Calculated properties

1. Bi (0001) [R-3m] on CdO (100) [Fm-3m], coincidence cell 2: r2SCAN+rVV10 shortest nearest-neighbour distance across the interface 2.71 Å, interface dipole barrier -0.269 eV